Relaxed structures from a DFT study of Zn on Hf's site near the interface of amorphous HfO2 on amorphous In3GaZn2O8

They can include metastable forms and reference structures, such as a clean host or a free molecule. Learned potentials proposed many of the starting structures, and made any amorphous part.

A periodic cell (Ga10Hf39In30O160Zn21, net moment 2 μB), relaxed in r2SCAN:
260
Lattice="11 0 0 0 11 0 0 0 26.6804" pbc="T T T"
O 4.36 5.849 0.345
In 1.648 9.323 0.273
O 5.256 10.971 0.495
Ga 0.828 4.057 0.7
O 3.412 8.327 0.7
In 9.558 1.842 0.921
O 10.486 5.378 0.874
Zn 5.001 1.844 1.026
O 0.359 7.795 1.107
O 6.977 5.316 1.405
Zn 6.875 7.396 1.444
O 7.424 9.624 1.441
O 8.827 7.323 1.568
In 9.57 9.382 1.79
O 0.531 2.649 1.919
O 1.939 5.063 1.905
O 0.623 10.21 1.949
In 4.786 9.525 1.954
In 1.795 0.976 2.09
In 3.624 6.546 2.121
Zn 7.136 0.398 2.201
Zn 5.864 4.095 2.349
In 8.848 5.242 2.32
O 9.15 0.423 2.429
O 3.547 2.152 2.403
Ga 0.692 6.432 2.36
O 6.373 2.254 2.483
O 9.077 3.185 2.751
O 5.355 7.641 2.761
O 3.082 10.411 2.955
Zn 3.008 3.809 3.25
O 2.054 7.321 3.286
O 4.587 5.023 3.428
O 5.758 10.697 3.519
O 10.476 5.878 3.635
In 1.482 9.231 3.718
Zn 4.232 0.873 3.822
Zn 7.673 2.399 3.94
O 10.186 9.077 3.889
In 10.962 3.405 3.962
O 0.664 1.273 4.234
O 7.856 5.594 4.255
In 9.903 0.13 4.488
In 5.741 6.543 4.641
O 1.842 3.961 4.748
In 9.209 7.355 4.674
O 7.963 0.686 4.945
O 7.236 8.04 4.946
In 6.606 9.92 5.301
O 3.474 1.36 5.48
O 7.038 3.079 5.704
O 9.79 3.635 5.652
O 3.826 6.908 5.655
Ga 8.119 4.609 5.841
O 1.83 9.299 5.767
In 1.51 1.13 6.216
In 2.603 5.258 6.176
O 4.716 9.718 6.321
O 6.243 5.437 6.387
O 10.624 0.032 6.505
Ga 3.341 8.464 6.519
O 9.908 7.893 6.553
Ga 4.234 0.421 6.885
Zn 5.51 3.581 6.858
In 7.626 1.39 6.973
Zn 0.292 9.166 6.97
O 7.404 10.332 7.207
O 5.54 1.604 7.409
O 8.784 5.296 7.446
O 3.846 4.228 7.483
O 1.041 5.478 7.489
In 10.568 3.946 7.688
O 2.722 0.293 7.901
O 0.842 2.231 7.922
Ga 9.138 7.033 7.941
O 9.065 2.308 8.091
Zn 6.37 6.032 8.201
O 2.847 8.068 8.258
In 10.308 0.557 8.566
O 7.525 7.524 8.748
O 6.322 4.057 8.805
O 0.488 9.739 8.856
Zn 1.478 6.707 8.971
In 7.009 9.635 9.099
O 10.413 6.986 9.282
Zn 5.403 1.278 9.427
Zn 2.123 1.9 9.353
In 2.639 9.769 9.514
In 4.317 4.432 9.586
O 4.964 10.353 9.606
O 7.271 1.175 9.703
O 9.038 9.995 9.725
In 8.005 3.321 9.766
O 10.032 4.207 9.803
O 5.273 6.401 9.849
O 3.976 2.413 9.885
O 2.646 5.616 10.226
Ga 10.504 8.769 10.246
O 10.415 1.166 10.529
O 2.308 0.418 10.747
O 1.346 7.997 10.691
Ga 9.79 5.87 10.777
In 7.001 7.032 11.037
In 3.749 7.166 11.125
O 1.643 2.921 11.182
O 7.993 5.219 11.178
O 6.648 9.07 11.184
In 8.511 0.519 11.258
O 9.156 7.622 11.33
In 10.597 2.989 11.613
O 3.549 9.131 11.614
Ga 5.151 10.1 11.588
Zn 0.753 0.346 11.843
O 8.486 2.648 11.78
In 3.555 1.885 11.936
O 4.064 4.046 12.081
In 2.028 4.748 12.096
O 10.795 9.653 12.062
O 10.864 5.2 12.169
O 5.435 0.862 12.251
O 5.39 6.739 12.568
In 1.347 8.325 12.775
Zn 8.034 4.168 12.912
In 9.131 8.759 13.104
O 8.079 10.672 13.071
O 10.826 1.453 13.173
O 2.58 6.552 13.161
Ga 4.976 5.071 13.275
O 2.631 0.976 13.594
O 5.228 9.83 13.715
O 6.389 4.062 13.821
O 1.221 3.865 13.937
O 10.717 7.467 13.861
Zn 5.865 8.012 14.027
O 7.722 7.664 14.077
Hf 6.366 0.404 14.247
Hf 10.972 5.542 14.348
O 9.204 4.53 14.409
Zn 3.389 10.348 14.357
O 2.264 8.756 14.633
Zn 9.792 0.658 14.701
Hf 1.189 1.985 14.71
O 4.31 5.269 15.01
O 5.199 1.911 15.133
Hf 3.114 6.973 15.332
O 8.084 0.427 15.428
O 0.501 10.899 15.407
Zn 8.294 6.702 15.585
O 10.435 2.382 15.686
O 4.888 7.942 15.716
Hf 5.805 3.889 15.796
O 1.49 5.826 15.778
O 10.008 5.93 16.228
O 5.863 10.762 16.227
O 2.462 2.316 16.271
O 3.146 10.674 16.329
O 7.478 2.8 16.415
Hf 9.267 3.83 16.43
O 6.939 5.448 16.395
Hf 1.387 9.702 16.72
Hf 4.346 1.187 16.885
O 7.645 7.926 17.07
O 2.386 7.778 17.174
Hf 5.811 8.921 17.231
Hf 7.802 0.911 17.351
O 4.629 3.402 17.371
O 10.783 8.271 17.387
O 0.169 4.102 17.592
Hf 0.657 6.395 17.586
O 9.501 10.695 17.695
Hf 2.063 3.309 17.935
O 8.671 4.674 18.208
O 9.254 2.091 18.27
O 5.953 1.279 18.382
Hf 7.118 6.022 18.353
Hf 9.06 8.815 18.363
O 5.348 7.41 18.512
O 7.232 10.024 18.507
O 1.323 10.658 18.519
O 4.516 9.907 18.603
O 2.204 5.192 18.708
O 3.41 1.884 18.762
O 0.918 2.14 19.14
Hf 10.509 0.569 19.259
O 6.011 4.806 19.338
Hf 10.094 3.693 19.43
Hf 5.249 3.027 19.484
O 10.738 5.941 19.497
O 8.361 7.201 19.515
Hf 3.77 8.184 19.616
O 1.65 7.794 19.859
O 10.088 9.456 19.998
Hf 2.524 0.67 20.147
Hf 5.944 10.74 20.052
O 6.816 2.436 20.562
Hf 1.574 5.809 20.625
O 9.854 1.977 20.72
O 8.741 4.538 20.707
O 3.707 6.465 20.675
O 4.516 0.933 20.914
O 2.794 9.775 20.913
O 0.647 0.197 21.034
O 0.514 4.028 21.029
O 5.157 9.047 21.02
Hf 9.339 6.374 21.14
O 4.31 3.664 21.207
O 7.518 10.663 21.213
Hf 0.753 9.098 21.25
O 2.329 1.922 21.753
O 0.132 7.022 21.902
Hf 7.52 3.552 21.99
Hf 0.348 2.165 22.092
O 8.05 7.601 22.111
Hf 4.366 5.437 22.299
O 6.399 5.247 22.378
O 2.248 5.652 22.556
Hf 8.149 9.534 22.625
Hf 4.191 2.119 22.762
Hf 3.985 9.194 22.79
O 10.152 9.402 22.8
O 1.999 8.61 22.916
O 8.852 5.34 23.079
O 5.261 0.013 23.261
O 6.208 2.517 23.297
O 8.881 2.616 23.289
O 4.678 7.392 23.264
O 0.471 0.676 23.721
O 3.969 3.985 23.713
O 0.449 3.258 23.815
Hf 7.254 6.592 23.799
Hf 1.335 6.895 23.83
O 7.118 8.664 24.215
O 8.46 10.909 24.224
O 3.119 1.507 24.379
Hf 9.762 4.192 24.545
O 5.793 0.234 24.638
Hf 7.504 1.773 24.636
Hf 10.386 10.237 24.692
O 3.809 9.31 24.836
O 5.691 5.828 24.946
O 10.901 5.926 24.895
O 2.772 6.336 25.085
Hf 1.201 1.791 25.27
O 0.507 8.531 25.25
O 8.065 3.509 25.526
O 8.356 6.271 25.487
Zn 3.956 0.143 25.616
Hf 4.44 7.481 25.584
Hf 3.835 4.42 25.667
Hf 7.16 9.886 26.041
O 10.756 0.524 26.203
O 10.6 3.078 26.184
O 2.179 3.462 26.228
O 9.155 9.123 26.158
Zn 6.761 4.747 26.259
Hf 9.991 7.125 26.346
O 5.256 3.241 26.422
O 7.77 0.928 26.537
O 6.022 8.261 26.569
O 2.272 0.4 26.665

A periodic cell (Ga10Hf39In30O160Zn21, charge -2), relaxed in r2SCAN:
260
Lattice="11 0 0 0 11 0 0 0 26.6804" pbc="T T T"
In 1.773 9.324 0.225
O 4.293 5.749 0.354
O 5.309 10.788 0.482
Zn 5.954 1.587 0.606
Ga 0.81 4.101 0.748
O 3.469 8.268 0.755
O 10.484 5.419 0.902
In 9.652 1.832 0.959
O 0.382 7.846 1.118
O 6.957 5.256 1.454
Zn 6.897 7.36 1.456
O 7.482 9.656 1.52
O 8.845 7.326 1.598
In 9.654 9.403 1.756
In 1.986 1.022 1.898
O 0.564 2.623 1.914
O 0.737 10.271 1.911
Zn 5.568 3.923 2.009
O 1.886 5.078 2.017
In 4.833 9.51 2.018
In 3.627 6.514 2.134
In 8.834 5.252 2.334
Ga 0.694 6.5 2.392
O 9.266 0.414 2.481
O 6.383 2.137 2.51
O 3.547 2.274 2.477
Zn 7.272 0.267 2.586
O 9.129 3.206 2.774
O 5.377 7.608 2.782
O 3.159 10.477 2.935
O 2.082 7.376 3.3
Zn 2.971 3.842 3.361
O 4.608 4.987 3.386
Zn 4.342 1.014 3.731
O 10.492 5.917 3.659
In 1.56 9.312 3.675
O 5.744 10.633 3.672
Zn 7.664 2.512 3.905
O 10.262 9.1 3.884
In 10.969 3.417 3.976
O 0.649 1.345 4.304
O 7.902 5.615 4.263
In 9.956 0.142 4.508
In 5.783 6.469 4.598
In 9.24 7.383 4.649
O 7.988 0.662 4.898
O 1.812 3.94 4.874
O 7.268 8.03 4.936
O 3.512 1.321 5.45
In 6.622 9.865 5.403
O 7.044 3.087 5.664
O 9.783 3.678 5.666
O 3.842 6.877 5.674
O 1.862 9.28 5.746
Ga 8.083 4.646 5.867
In 1.548 1.247 6.208
In 2.597 5.272 6.254
O 6.285 5.468 6.369
O 4.75 9.669 6.437
O 10.671 0.048 6.52
O 9.903 7.933 6.548
Ga 3.351 8.436 6.513
Ga 4.242 0.405 6.863
In 7.637 1.422 6.894
Zn 5.483 3.57 6.867
Zn 0.325 9.182 6.949
O 7.505 10.355 7.23
O 5.574 1.545 7.401
O 3.802 4.196 7.516
O 8.781 5.318 7.478
O 0.996 5.536 7.502
In 10.556 3.984 7.674
O 2.725 0.335 7.89
O 0.837 2.273 7.932
Ga 9.126 7.066 7.928
O 9.049 2.304 8.084
Zn 6.366 6.05 8.166
O 2.833 8.076 8.261
In 10.309 0.568 8.552
O 7.515 7.565 8.744
O 6.323 4.059 8.81
O 0.495 9.748 8.852
Zn 1.454 6.728 8.984
In 7.019 9.691 9.113
Zn 2.135 1.929 9.34
O 10.383 7.014 9.286
Zn 5.409 1.297 9.398
In 2.646 9.801 9.486
In 4.309 4.447 9.559
O 4.958 10.37 9.609
O 7.269 1.161 9.747
O 9.053 10.012 9.745
In 8.001 3.318 9.756
O 10.024 4.219 9.801
O 5.268 6.417 9.822
O 3.987 2.427 9.891
O 2.645 5.63 10.229
Ga 10.505 8.784 10.246
O 10.425 1.194 10.51
O 2.307 0.439 10.728
O 1.318 7.991 10.696
Ga 9.777 5.888 10.772
In 6.998 7.055 11
In 3.75 7.181 11.103
O 1.646 2.946 11.179
O 7.983 5.239 11.169
O 6.641 9.088 11.182
In 8.542 0.539 11.276
O 9.144 7.639 11.338
In 10.598 3.018 11.6
O 3.53 9.142 11.584
Ga 5.138 10.117 11.581
Zn 0.761 0.368 11.837
O 8.487 2.673 11.778
In 3.553 1.905 11.929
O 4.055 4.061 12.09
In 2.023 4.772 12.1
O 10.795 9.676 12.062
O 10.858 5.226 12.163
O 5.421 0.881 12.252
O 5.387 6.756 12.543
In 1.342 8.337 12.766
Zn 8.03 4.196 12.908
O 10.799 1.474 13.145
In 9.128 8.771 13.106
O 8.085 10.683 13.079
O 2.579 6.572 13.159
Ga 4.971 5.096 13.27
O 2.595 0.974 13.557
O 5.204 9.836 13.671
O 6.386 4.098 13.819
O 1.203 3.89 13.932
O 10.712 7.489 13.859
Zn 5.86 8.03 14.006
O 7.715 7.682 14.079
Hf 6.343 0.419 14.242
Zn 3.377 10.358 14.337
O 9.2 4.558 14.403
Hf 10.966 5.569 14.363
O 2.248 8.766 14.626
Zn 9.76 0.68 14.684
Hf 1.163 1.998 14.691
O 4.294 5.293 14.998
O 5.195 1.933 15.11
Hf 3.111 6.997 15.337
O 8.052 0.475 15.422
O 0.463 10.908 15.371
Zn 8.278 6.72 15.596
O 10.421 2.399 15.66
O 4.882 7.963 15.689
Hf 5.793 3.913 15.8
O 1.48 5.873 15.795
O 2.447 2.36 16.211
O 9.996 5.956 16.229
O 5.821 10.743 16.165
O 3.099 10.708 16.284
O 7.467 2.838 16.399
Hf 9.264 3.855 16.433
O 6.905 5.485 16.392
Hf 1.354 9.727 16.701
Hf 4.322 1.194 16.859
O 7.644 7.965 17.055
O 2.419 7.824 17.2
Hf 5.804 8.936 17.217
O 4.593 3.428 17.349
Hf 7.789 0.955 17.351
O 10.774 8.296 17.385
O 0.158 4.127 17.565
Hf 0.652 6.424 17.631
O 9.472 10.715 17.68
Hf 2.056 3.336 17.895
O 9.257 2.126 18.22
O 8.648 4.691 18.194
O 5.935 1.291 18.301
Hf 7.085 6.035 18.364
Hf 9.037 8.834 18.364
O 5.319 7.411 18.463
O 4.494 9.918 18.527
O 7.215 10.048 18.529
O 1.285 10.692 18.472
O 3.353 1.869 18.664
O 2.192 5.206 18.698
O 0.909 2.176 19.109
Hf 10.504 0.599 19.23
O 5.978 4.815 19.316
Hf 10.085 3.72 19.425
Hf 5.229 3 19.473
O 10.708 5.916 19.485
O 8.347 7.215 19.506
Hf 3.673 8.191 19.508
O 1.554 7.765 19.771
O 10.03 9.506 20.005
Hf 2.511 0.714 20.136
Hf 5.888 10.706 20.059
O 6.869 2.476 20.463
Hf 1.552 5.809 20.64
O 4.54 1.083 20.694
O 9.841 1.982 20.673
O 8.733 4.551 20.7
O 3.651 6.54 20.662
O 2.724 9.766 20.768
O 5.072 9.036 20.93
O 0.63 0.22 21.014
O 0.49 4.028 21.034
O 4.31 3.695 21.166
Hf 9.311 6.383 21.167
Hf 0.725 9.106 21.217
O 7.342 10.677 21.381
O 2.302 1.963 21.738
O 0.124 7.004 21.872
Hf 7.516 3.523 21.965
Hf 0.301 2.17 22.109
O 8.032 7.644 22.093
Hf 4.407 5.484 22.26
O 6.43 5.23 22.356
O 2.261 5.65 22.541
Hf 4.16 2.118 22.741
Hf 3.913 9.183 22.73
Hf 8.216 9.552 22.675
O 1.969 8.575 22.84
O 10.235 9.403 22.803
O 4.213 0.068 23.027
O 8.859 5.404 23.077
O 6.239 2.391 23.198
O 8.995 2.639 23.176
O 4.88 7.357 23.273
O 0.601 0.698 23.735
O 4.085 4.068 23.672
O 0.496 3.283 23.816
Hf 7.205 6.631 23.794
Hf 1.367 6.877 23.852
O 7.233 8.705 24.248
O 8.662 10.96 24.208
Hf 9.771 4.2 24.505
Hf 7.572 1.684 24.579
O 3.246 1.901 24.601
Hf 10.512 10.261 24.713
O 6.157 0.291 24.923
O 10.909 5.94 24.896
O 3.769 9.165 24.86
O 5.743 5.776 25.008
O 2.812 6.274 25.049
O 0.584 8.514 25.249
Zn 4.141 0.13 25.304
Hf 1.271 1.877 25.281
O 8.028 3.538 25.358
O 8.363 6.318 25.495
Hf 3.895 4.285 25.648
Hf 4.468 7.403 25.613
Hf 7.127 9.898 26.114
O 10.844 0.566 26.218
O 10.589 3.133 26.184
O 9.246 9.17 26.201
O 2.156 3.555 26.302
Zn 6.905 4.812 26.269
Hf 10.002 7.146 26.35
O 2.398 0.357 26.53
O 7.88 1.104 26.634
O 6.091 8.186 26.559
O 5.337 3.284 26.662

A periodic cell (Ga10Hf39In30O160Zn21, charge -2), relaxed in r2SCAN:
260
Lattice="11 0 0 0 11 0 0 0 26.6804" pbc="T T T"
O 5.246 3.353 0.029
In 1.777 9.358 0.19
O 4.326 5.859 0.348
O 5.339 10.908 0.62
Ga 0.831 4.094 0.72
O 3.469 8.324 0.772
O 10.499 5.404 0.896
Zn 4.966 1.726 0.983
In 9.652 1.845 0.954
O 0.46 7.803 1.071
O 7.014 5.375 1.423
Zn 6.944 7.47 1.468
O 7.491 9.624 1.525
O 8.908 7.352 1.612
In 9.636 9.429 1.767
O 0.574 2.648 1.925
O 0.705 10.211 1.914
In 1.865 0.972 2.005
Zn 5.747 4.053 2.033
O 1.936 5.066 1.966
In 4.805 9.521 2.043
In 3.644 6.549 2.139
Zn 7.164 0.419 2.208
In 8.867 5.258 2.336
O 3.558 2.165 2.417
Ga 0.718 6.47 2.359
O 9.23 0.439 2.477
O 6.365 2.24 2.493
O 9.123 3.209 2.784
O 5.387 7.634 2.8
O 3.113 10.45 3.01
Zn 3.037 3.829 3.264
O 2.083 7.331 3.322
O 4.637 5 3.364
O 10.522 5.907 3.65
O 5.78 10.709 3.6
In 1.522 9.25 3.697
Zn 4.288 0.934 3.821
Zn 7.649 2.441 3.916
O 10.261 9.107 3.899
In 10.984 3.432 3.97
O 0.677 1.312 4.266
O 7.923 5.628 4.262
In 9.934 0.158 4.489
In 5.8 6.506 4.612
In 9.248 7.382 4.643
O 1.87 3.939 4.781
O 7.999 0.695 4.947
O 7.285 8.063 4.92
In 6.648 9.922 5.326
O 3.504 1.358 5.493
O 7.058 3.093 5.682
O 9.815 3.677 5.664
O 3.852 6.886 5.665
O 1.857 9.28 5.762
Ga 8.102 4.64 5.858
In 1.539 1.187 6.21
In 2.61 5.258 6.202
O 6.306 5.487 6.362
O 4.753 9.692 6.368
O 10.665 0.045 6.508
O 9.911 7.914 6.546
Ga 3.365 8.445 6.51
Ga 4.255 0.404 6.887
In 7.635 1.423 6.934
Zn 5.495 3.581 6.855
Zn 0.314 9.174 6.951
O 7.476 10.348 7.214
O 5.571 1.558 7.414
O 3.815 4.214 7.494
O 8.796 5.301 7.477
O 1.02 5.523 7.473
In 10.576 3.978 7.674
O 2.729 0.309 7.894
O 0.85 2.257 7.922
Ga 9.137 7.048 7.928
O 9.069 2.311 8.09
Zn 6.367 6.052 8.163
O 2.856 8.076 8.259
In 10.315 0.569 8.552
O 7.53 7.552 8.748
O 6.329 4.066 8.808
O 0.496 9.748 8.847
Zn 1.472 6.721 8.959
In 7.023 9.676 9.096
Zn 2.138 1.92 9.34
O 10.405 7.009 9.279
Zn 5.416 1.302 9.412
In 4.308 4.45 9.541
In 2.644 9.789 9.496
O 4.969 10.372 9.601
O 7.279 1.18 9.731
O 9.054 10.015 9.734
In 8.012 3.334 9.753
O 10.042 4.223 9.802
O 5.271 6.419 9.818
O 3.986 2.432 9.887
O 2.646 5.629 10.224
Ga 10.51 8.784 10.241
O 10.431 1.191 10.513
O 2.312 0.437 10.73
O 1.335 8.001 10.69
Ga 9.794 5.892 10.771
In 7.005 7.052 10.997
In 3.753 7.18 11.098
O 1.649 2.945 11.18
O 7.998 5.243 11.167
O 6.65 9.086 11.173
In 8.539 0.543 11.265
O 9.158 7.644 11.329
In 10.603 3.017 11.601
O 3.544 9.141 11.584
Ga 5.149 10.117 11.573
Zn 0.766 0.371 11.842
O 8.492 2.678 11.774
In 3.556 1.908 11.929
O 4.055 4.062 12.094
In 2.027 4.772 12.1
O 10.802 9.677 12.059
O 5.428 0.883 12.24
O 10.866 5.23 12.167
O 5.391 6.756 12.538
In 1.347 8.337 12.766
Zn 8.041 4.199 12.908
O 10.803 1.479 13.15
In 9.132 8.777 13.1
O 8.086 10.687 13.068
O 2.582 6.573 13.162
Ga 4.975 5.098 13.268
O 2.599 0.979 13.559
O 5.211 9.842 13.668
O 6.393 4.101 13.812
O 1.208 3.895 13.937
O 10.715 7.492 13.86
Zn 5.865 8.032 13.998
O 7.72 7.683 14.07
Hf 6.35 0.422 14.238
Zn 3.382 10.362 14.338
O 9.206 4.563 14.407
Hf 10.972 5.574 14.369
O 2.253 8.767 14.629
Zn 9.765 0.689 14.687
Hf 1.168 2.003 14.696
O 4.303 5.297 14.999
O 5.199 1.936 15.101
Hf 3.116 6.998 15.34
O 8.058 0.465 15.419
O 0.468 10.914 15.373
Zn 8.284 6.724 15.59
O 10.425 2.405 15.668
O 4.886 7.968 15.68
Hf 5.804 3.912 15.794
O 1.482 5.88 15.807
O 2.452 2.377 16.213
O 9.998 5.958 16.236
O 5.825 10.752 16.166
O 3.1 10.721 16.282
O 7.475 2.831 16.392
Hf 9.264 3.861 16.44
O 6.922 5.479 16.389
Hf 1.359 9.732 16.7
Hf 4.329 1.206 16.858
O 7.645 7.963 17.05
O 2.434 7.829 17.211
Hf 5.804 8.938 17.212
Hf 7.79 0.95 17.349
O 4.618 3.422 17.346
O 10.778 8.299 17.385
O 0.149 4.128 17.577
Hf 0.653 6.428 17.645
O 9.473 10.714 17.68
Hf 2.043 3.338 17.901
O 9.248 2.119 18.24
O 8.643 4.684 18.205
O 5.942 1.294 18.308
Hf 7.083 6.035 18.363
O 5.316 7.405 18.448
Hf 9.036 8.833 18.359
O 4.489 9.914 18.518
O 7.211 10.044 18.521
O 1.282 10.692 18.47
O 3.351 1.877 18.659
O 2.192 5.206 18.703
O 0.903 2.17 19.112
Hf 10.497 0.597 19.24
O 5.974 4.822 19.319
Hf 10.073 3.715 19.442
Hf 5.235 3.003 19.481
O 10.7 5.912 19.493
O 8.345 7.214 19.506
Hf 3.665 8.177 19.489
O 1.543 7.756 19.762
O 10.026 9.507 20
Hf 2.511 0.71 20.122
Hf 5.88 10.698 20.053
O 6.859 2.49 20.497
Hf 1.548 5.806 20.649
O 4.539 1.091 20.676
O 9.845 1.979 20.697
O 8.73 4.542 20.724
O 3.647 6.544 20.673
O 2.726 9.757 20.756
O 5.072 9.021 20.91
O 0.636 0.212 21.011
O 0.499 4.027 21.033
O 4.309 3.703 21.177
Hf 9.303 6.38 21.17
Hf 0.719 9.105 21.211
O 7.347 10.675 21.354
O 2.309 1.955 21.727
O 0.117 7.003 21.877
Hf 7.507 3.524 22.01
Hf 0.322 2.168 22.115
O 8.035 7.65 22.098
Hf 4.4 5.482 22.276
O 6.422 5.243 22.372
O 2.256 5.654 22.553
Hf 4.174 2.107 22.734
Hf 3.908 9.184 22.699
Hf 8.206 9.568 22.672
O 1.958 8.584 22.829
O 10.224 9.415 22.793
O 4.287 0.05 22.977
O 8.851 5.399 23.095
O 8.957 2.647 23.24
O 6.226 2.409 23.25
O 4.865 7.388 23.283
O 0.589 0.702 23.729
O 4.069 4.062 23.693
O 0.489 3.282 23.818
Hf 7.216 6.651 23.799
Hf 1.358 6.892 23.85
O 8.638 10.974 24.206
O 7.236 8.717 24.252
O 3.217 1.809 24.544
Hf 9.769 4.192 24.523
Hf 7.541 1.695 24.677
Hf 10.492 10.271 24.705
O 10.914 5.939 24.899
O 3.713 9.213 24.862
O 6.134 0.28 24.953
O 5.737 5.807 25.005
O 2.815 6.322 25.057
O 0.578 8.528 25.228
Zn 4.16 0.134 25.263
Hf 1.294 1.856 25.284
O 8.047 3.538 25.457
O 8.368 6.343 25.501
Hf 4.479 7.476 25.613
Hf 3.884 4.404 25.654
Hf 7.169 9.952 26.118
O 10.912 0.53 26.225
O 10.614 3.108 26.187
O 9.26 9.175 26.197
O 2.179 3.561 26.263
Zn 6.921 4.867 26.258
Hf 10.027 7.164 26.353
O 2.448 0.413 26.627
O 7.985 0.986 26.635
O 6.072 8.265 26.569
